Simulation summary

thermal ALD of Ni on Ni(111) from Ni(Me-amd)2, then AlH3(N(CH3)3), doses: 10 Pa for 2 s then 100 Pa for 10 s, with 5 s purges, Me-amd: N,N'-dimethylacetamidinate by a mean-field microkinetic model on optB88-vdW//rev-vdW-DF2 (worse than guessing on published processes) (remark: this model missed its lab check; the model has no sink for the precursor's carbon, so any that stays limits growth; the cycles deposit an excess of the co-reactant's metal, with solid AlN favoured; the co-reactant alone keeps depositing its own metal) -> net number of Ni atoms deposited per unit area per cycle at 200 °C 0.00 atoms/nm², net number of Ni atoms deposited per unit area per cycle at 300 °C 0.00 atoms/nm²
reactant complex of the gas-phase abstraction Cu(P(CH3)3)Cp + H → Cu(P(CH2)(CH3)2)Cp + H2, calculated as a doublet by PBE0-D3(BJ)//ωB97X-D3(BJ) (remark: not checked against measurements) -> H(298 K) − ΣH(free reactants, 298 K) -95.7 kJ mol⁻¹
ZrSiO4 (space group I41/amd), interstitial H, net spin 1 μB at charge 0 and 0 μB at charge -1, in a metastable form at charge 0 by DD-r2SCAN (remark: one charge is never the lowest (negative U)) -> mass-weighted displacement ΔQ between charge states 0 and -1 2.74 amu^½ Å, largest atomic displacement between the 0 and -1 charge states 0.73 angstrom
antiparallel bilayer of CdI2-type ZnBr2 on ZrSe2 sliding from AbC AcB to AbC BaC stacking, stacking written from the bottom layer up, anion sites capitalized, lattice mismatch fully accommodated by strain by r2SCAN+rVV10 (remark: not checked against measurements; rough, as the fitted sliding curve is poor) -> E_b for sliding out of AbC AcB stacking 17.33 meV per unit cell, sliding barrier per area out of AbC AcB stacking 1.413 meV Å⁻², E_b for sliding out of AbC BaC stacking 7.90 meV per unit cell